Computed values

We ran LDA on polar orthorhombic (Pca21) Hf0.5Zr0.5O2 with Ga on 3.12% of the cation sites and F on 1.56% of the anion sites (stress-free, one quasi-random Zr16Hf15GaO63F cell, single domain, axis 1 the long one and 3 along the polarization as counted from fluorite) (remark: not checked against measurements) and found that its elastic constant C44 is 84 GPa, its elastic constant C55 is 90 GPa and its elastic constant C66 is 130 GPa.
We ran HSE06 on polar Pca2₁ Hf0.5Zr0.5O2 with cation-site fractions of 3.12% Al and 3.12% P (zero stress, single Hf15Zr15AlPO64 SQS, single domain, axis 1 ∥ long axis, axis 3 ∥ P (fluorite reference)) (remark: not checked against measurements) and found that its elastic constant C44 is 75 GPa, its elastic constant C55 is 47 GPa and its elastic constant C66 is 92 GPa.
When polar Pca2₁ Hf0.5Zr0.5O2 with cation-site fractions of 3.12% Si and 3.12% Ce (zero stress, single Hf15Zr15SiCeO64 SQS, single domain, axis 1 ∥ long axis, axis 3 ∥ P (fluorite reference)) is calculated with PBEsol (remark: not checked against measurements), the elastic constant C44 is 82 GPa, the elastic constant C55 is 83 GPa and the elastic constant C66 is 118 GPa.
When gallium-doped Hf0.25Zr0.75O2 in the polar Pca2_1 phase, Ga on 6.25% of cation sites with compensating V_O on 1.56% of O sites (zero stress, single Zr23Hf7Ga2O63 SQS, single domain, axis 1 ∥ long axis, axis 3 ∥ P (fluorite reference)) is calculated with HSE06 (remark: not checked against measurements), the elastic constant C44 is 75 GPa, the elastic constant C55 is 55 GPa and the elastic constant C66 is 96 GPa.
When thulium-doped ZrO2 in the polar Pca2_1 phase, Tm on 6.25% of cation sites with compensating V_O on 1.56% of O sites (zero stress, single Zr30Tm2O63 SQS, single domain, axis 1 ∥ long axis, axis 3 ∥ P (fluorite reference)) is calculated with r2SCAN+rVV10 (remark: not checked against measurements), the elastic constant C44 is 82 GPa, the elastic constant C55 is 78 GPa and the elastic constant C66 is 112 GPa.